According to RPBE, MnHgSSe (space group P3m1) has a largest atomic spin magnetic moment of 4.191 μ_B.

According to r²SCAN, GaPO4 (gallium phosphate) (space group I-4, no. 82) has a bulk modulus of 26 GPa.

According to MACE-MPA-0 (machine-learned potential), BaSrRu2O6 (space group Amm2, no. 38) ((001) plane strained biaxially by +2.4%, remaining dimensions unchanged) has a strain energy per atom of 15.85 meV/atom and an average in-plane stress (σ_xx + σ_yy)/2 (tensile > 0) of 7.650 GPa.

According to GGA-PBE, InAlPSb (space group Pmm2, no. 25) has a unit-cell edge length a of 4.243 Å, a unit-cell parameter b of 4.313 Å, a cell parameter along the c axis of 6.079 Å, a density ρ of 4.396 g cm⁻³, an average distance from each atom to its closest neighbor of 2.547 Å and a shortest bond length from Sb to its first coordination sphere of 2.655 Å.

At the B3LYP level, SnGeSi (space group Cm, no. 8) shows a theoretical bandgap of 0.89 eV.

According to GGA-PBE, GeSnO3 (space group Pm-3m, no. 221) has a mean atomic volume of 13.4 Å³/atom.

At the MACE-MPA-0 (machine-learned potential) level, HfSn2PtSe8 (space group C2/m, no. 12) (remark: without LO-TO splitting) shows a highest Γ-point phonon frequency of 194 cm^-1.

At the GGA-PBE level, Na3As (space group Fm-3m) shows a theoretical bandgap of 0.26 eV.